Computed values

rev-vdW-DF2 run on bare Ir(111) substrate, ordered monolayer of the carboxylic acid C12H22O2 (R-COOH → RCOO* + ½ H2, R = undec-10-enyl), Γ = 5.24 molecules nm⁻², 1/cell finished: number of gauche dihedrals in the tail chains = 0 per cell, mean number of adsorbate–substrate bonds = 2 per molecule, average length of the bonds between the molecule's oxygen and surface iridium = 2.11 Å